## InGaZnO4 (amorphous, quench rate = 270 K/ps), O atom (neighbours Ga at 1.82 Å (which has 4 O), Zn at 1.93 Å (4 O), In at 2.11 Å (4 O); 2.73 Å from the defect) at an O vacancy (charge +1; the missing O was bonded to 1 In and 3 Zn; nearest metals In at 1.8 Å, Zn at 2.2 Å, Zn at 2.4 Å, Zn at 2.5 Å and Ga at 3.5 Å)
HSE06 on r2SCAN geometries results
remark: not checked against measurements; a learned potential made the glass; it may ionize in a larger cell; this form is never the stable one in HSE06
¹⁷O isotropic hyperfine coupling constant: -88.0 MHz
smallest-magnitude principal value of the ¹⁷O hyperfine tensor: -77.0 MHz
principal ¹⁷O hyperfine coupling constant of intermediate magnitude: -78.0 MHz
principal ¹⁷O hyperfine coupling constant of largest magnitude: -108 MHz

## amorphous In-Ga-Zn-O (In:Ga:Zn = 2:3:1), O atom (neighbours Ga at 1.88 Å (which has 4 O), Ga at 2.09 Å (3 O), Zn at 2.12 Å (5 O), In at 2.16 Å (4 O); 2.49 Å from the defect) at an O vacancy (charge +1; the missing O was bonded to 1 In and 2 Ga; nearest metals Ga at 1.7 Å, In at 2.1 Å, Ga at 2.3 Å, Ga at 3.2 Å and Ga at 3.7 Å)
r2SCAN results
remark: not checked against measurements; a learned potential made the glass; this form is never the stable one in HSE06
¹⁷O isotropic hyperfine coupling constant: -62.8 MHz
smallest-magnitude principal value of the ¹⁷O hyperfine tensor: -54.9 MHz
principal ¹⁷O hyperfine coupling constant of intermediate magnitude: -55.0 MHz
principal ¹⁷O hyperfine coupling constant of largest magnitude: -78.4 MHz

## amorphous In-Ga-Zn-O (In:Ga:Zn = 1:1:4), O atom (neighbours Ga at 1.82 Å (which has 4 O), Zn at 1.96 Å (3 O), In at 2.15 Å (5 O); 2.82 Å from the defect) at interstitial H (charge 0; as H on metal; nearest metals Zn at 1.7 Å, Zn at 1.7 Å, Zn at 3.3 Å, Ga at 3.4 Å and In at 3.5 Å)
r2SCAN results
remark: a learned potential made the glass; the structure isn't a minimum in HSE06; this form is never the stable one in HSE06
¹⁷O isotropic hyperfine coupling constant: -7.7 MHz
smallest-magnitude principal value of the ¹⁷O hyperfine tensor: 2.5 MHz
principal ¹⁷O hyperfine coupling constant of intermediate magnitude: 2.7 MHz
principal ¹⁷O hyperfine coupling constant of largest magnitude: -28.1 MHz

## amorphous ternary oxide containing gallium and zinc in a mole ratio of 1 to 1, O atom (neighbours Ga at 1.90 Å (which has 4 O), Ga at 1.96 Å (4 O), Zn at 1.99 Å (3 O), Zn at 2.19 Å (4 O); 2.9 Å from the defect) at an O vacancy holding one H (charge 0; as H on metal; the missing O was bonded to 1 Ga and 2 Zn; nearest metals Ga at 1.6 Å, Zn at 1.7 Å, Zn at 2.3 Å, Ga at 3.2 Å and Ga at 3.4 Å)
HSE06 on r2SCAN geometries results
remark: not checked against measurements; a learned potential made the glass; this form is never the stable one in HSE06
¹⁷O isotropic hyperfine coupling constant: -31.7 MHz
smallest-magnitude principal value of the ¹⁷O hyperfine tensor: -23.3 MHz
principal ¹⁷O hyperfine coupling constant of intermediate magnitude: -23.8 MHz
principal ¹⁷O hyperfine coupling constant of largest magnitude: -47.9 MHz